* nitrogen vacancy near the interface of (1-100)-oriented GaN with SiO$_{2}$, GaN side of interface 1, depth 6.2 Å, 4 Ga first neighbours: HSE (remark: one site in one model; a metastable level; this method missed its lab check) Fermi level position above the GaN VBM where the stable charge state changes between +3 and +2 0.47 eV, depth of the (+3/+2) level below the GaN conduction band minimum 2.74 eV, E(+3/+2) − E$_{V}$, with E$_{V}$ of amorphous SiO$_{2}$ 1.36 eV, conduction band minimum of amorphous SiO$_{2}$ minus the (+3/+2) charge transition level 6.11 eV, Fermi level position above the GaN VBM where the stable charge state changes between +2 and +1 0.41 eV, depth of the (+2/+1) level below the GaN conduction band minimum 2.81 eV
* transformation of SiHF$_{3}$ plus NH$_{2}$OH into SiF$_{3}$(ONH$_{2}$) plus H$_{2}$ under aqueous conditions, undissociated solutes at 1 mol L⁻¹ in pure water, no explicit solvent molecules: DLPNO-CCSD(T)/CBS//B3LYP-D4 plus ωB97M-V/SMD solvation (remark: checked against only a few measurements) ΔG$_{rxn}$ at 25 °C -68.5 kJ mol⁻¹
* pristine β-Si$_{3}$N$_{4}$(0001), etch step *NH2 + *NH → *N + NH3(g) (NH3 forming from NH2 and a neighbouring NH; once the site has reacted with 3 HBr), simulation box with 1.50 nm² in-plane area: HSE06-D3(BJ)//r2SCAN+rVV10 (remark: the surface is metastable, as it has a lower form) calculated gap between the highest occupied and lowest unoccupied levels of the thin slab at the TS, including surface states 3.49 eV, calculated gap between the highest occupied and lowest unoccupied levels of the thin slab, surface states included, after the step and loss of any gaseous product 2.97 eV, highest occupied energy level of the slab relative to vacuum after the reaction step and removal of any gaseous product -6.86 eV, slab LUMO energy vs. vacuum after reaction, with any gas-phase product removed -3.89 eV
* heterobilayer with HfS$_{2}$ on top of polar CuBiP$_{2}$S$_{6}$, √3×√3 on 1×1, 30° twist, polar layer lattice-matched by strain, its polarization P directed away from HfS$_{2}$, contact at its Cu-free surface: rev-vdW-DF2 (remark: not checked against measurements) calculated VBM–CBM gap 1.07 eV
* Pca2₁ Hf$_{0.75}$Zr$_{0.25}$O$_{2}$ with 3.12% Si on the cation sites, zero external stress, one Hf$_{23}$Zr$_{8}$SiO$_{64}$ SQS supercell, one domain, index 1 for the long axis and 3 for the polar axis, pointing along P relative to fluorite: LDA (remark: not checked against measurements) d$_{33}$ -2.6 pm/V, d$_{31}$ -2.8 pm/V, d$_{32}$ -1.9 pm/V, d$_{15}$ -3.7 pm/V, d$_{24}$ 9.0 pm/V, effective d33,f of a film clamped by its substrate, along c -4.18 pm/V
* trinickel aluminide [Pm-3m, #221], V_Ni–P complex, P adjacent to 8 Ni and 4 Al: r2SCAN+rVV10 on rescaled r2SCAN geometries (remark: not checked against measurements; run without spin, though r2SCAN would give the crystal moments) binding energy of interstitial phosphorus to the vacancy excluding ZPE (positive for attraction) 3.38 eV, energy released when the vacancy captures an interstitial P atom (positive if exothermic, with r²SCAN zero-point correction) 3.43 eV
* pristine AlN (10-10) facet, C atom (bonded to O and W; C-O 1.21 Å, C-W 1.95 Å; one of 2 alike) of intact adsorbed W(CO)6, adsorption density 1.08 nm⁻²: r2SCAN on r2SCAN+rVV10 geometries (remark: at best metastable, as a reacted form is lower; a bond of the surface opens; less sure, as electrons probably drifted into a level that the hole pulls down) net Bader charge of the core-ionized carbon atom, core-hole charge included 0.04 e, number of electrons gained by the adsorbate on core-hole formation from Bader analysis, which overestimates the charge transfer 0.31
* reaction RuCp2* → Ru(cyclo[CCHCHCHCH])(Cp)* + H* on Ru(10-15) precovered with 8.9 CO per nm², slab area 1.69 × 10⁻¹⁴ cm² per cell: RPBE//rev-vdW-DF2 (remark: any barrier to entering the layer is left out) E$_{TS}$ relative to the gas-phase reactant 3.84 eV
* In-Ga-Zn oxide (amorphous, 3:2:1 metal atomic ratio), O atom (bonded to 1 In and 2 Zn; 3.36 Å from the defect) at interstitial H (charge +1; as a hydroxyl; nearest metals Zn at 2.4 Å, In at 2.6 Å, Zn at 2.8 Å, Ga at 3.2 Å and Ga at 3.4 Å): r²SCAN (remark: not checked against measurements; a learned potential made the glass; without the cell's charged background, about 0.2 eV higher per unit of positive charge; with the core hole its sign may differ) O 1s binding energy shift without final-state effects, relative to the O average in the defect-free film -0.54 eV, defect-induced initial-state shift in the O 1s binding energy of the same atom -0.11 eV
* interface model of orthorhombic Hf$_{0.5}$Zr$_{0.5}$O$_{2}$(100) on a-SiO$_{2}$, Si atom (bonded to 4 O at 1.59 to 1.64 Å; 2.2 Å from the defect's centre; 1.5 Å into the amorphous SiO2 from the interface) at an O vacancy (charge +2; 0.6 Å into the amorphous SiO2 from the interface) in a stack: HSE06 ΔSCF (remark: atoms' shifts narrowly missed their lab check; one small model of the interface; the alloy is an ordered stand-in; includes a wider rearrangement of the stack; atoms move off their sites; the frozen core made Si's shifts 12% too large in test molecules) defect-induced shift in the Si 2p binding energy of the same atom 0.47 eV
* amorphous In-Ga-O with In:Ga = 2:1, O atom (bonded to 1 In and 2 Ga; 2.73 Å from the defect) at an O vacancy holding one H (charge +1; as H on metal; the missing O was bonded to 1 In and 2 Ga; nearest metals Ga at 1.9 Å, Ga at 2.5 Å, In at 2.6 Å, In at 2.9 Å and Ga at 3.6 Å): r²SCAN (remark: not checked against measurements; a learned potential made the glass; without the cell's charged background, about 0.2 eV higher per unit of positive charge; with the core hole its sign may differ) O 1s binding energy shift without final-state effects, relative to the O average in the defect-free film 0.69 eV, defect-induced initial-state shift in the O 1s binding energy of the same atom 0.14 eV
* gas-phase abstraction ScCp2Cl + H → ScCp2 + HCl: transition-state theory with Eckart tunneling on ωB97M-V//ωB97X-D3(BJ) (remark: not checked against measurements) log10 of the fraction of collisions leading to reaction at 100 °C (high-pressure limit) -6.0, log10 of the fraction of collisions leading to reaction at 200 °C (high-pressure limit) -5.1, log10 of the fraction of collisions leading to reaction at 300 °C (high-pressure limit) -4.5, log10 of the fraction of collisions leading to reaction at 400 °C (high-pressure limit) -4.1
* amorphous In-Zn oxide (In:Zn = 5:1), O atom (bonded to 2 In and 2 Zn; 3.42 Å from the defect) at an O vacancy holding two H (charge 0; as two H on metals; the missing O was bonded to 2 In and 1 Zn; nearest metals Zn at 1.9 Å, In at 2.2 Å, In at 2.4 Å, Zn at 3.2 Å and In at 3.4 Å): HSE06 on r2SCAN geometries (remark: such values missed their lab check; a learned potential made the glass; the structure isn't a minimum in HSE06) nuclear quadrupole coupling constant C_Q of ¹⁷O 3.71 MHz
* zinc-blende silicon carbide, vanadium atom occupying a C lattice site, defect charge +1, spin moment 2 μ$_{B}$, off-center V in a vacancy-interstitial-like configuration: HSE length of each of the 2nd through 3rd shortest V–Si contacts, counting neighbors of V and of its unrelaxed position 2.22 Å, spring constant for stretching between vanadium and each of the 2nd through 3rd closest silicon atoms adjacent to it or to its initial position 16.7 eV/Å², d(V–Si) for the 4th closest Si atom among the neighbours of V and of its initial site 3.00 Å, V–Si bond-stretching force constant (4th closest Si atom among the neighbours of V and of its original site) -1.4 eV/Å²
* H_O in a-InMgO (In:Mg = 5:1), per-site values, averaged: DD-PBE0 (remark: a learned potential made the glass; not checked against measurements) lowest saddle-point energy relative to the metal-bound H state for a single hop to a hydroxyl, q = +1 1.14 eV
* hydroxylated monoclinic ZrO$_{2}$(-111) surface with a bridging OH density of 4.5 nm⁻², reaction O-Zr(C5H5)(NMe2)2* → O-ZrH(C5H5)(NMe2)* + MeN=CH2 (β-hydride elimination; following O-H* + ZrCp(NMe2)3 → O-Zr(C5H5)(NMe2)2* + HNMe2; the grafted Zr is bonded to two O of the surface), slab model with a 1.33 nm² lateral cell: transition-state theory on rev-vdW-DF2//r2SCAN+rVV10 (remark: not checked against measurements; a lower path may exist; the saddle may be that of another motion) log₁₀ of the first-order rate constant for barrier crossing at 100 °C, in s⁻¹ -13.5, log₁₀ of the first-order rate constant for barrier crossing at 200 °C, in s⁻¹ -7.8, log₁₀ of the first-order rate constant for barrier crossing at 300 °C, in s⁻¹ -4.0, log₁₀ of the first-order rate constant for barrier crossing at 400 °C, in s⁻¹ -1.4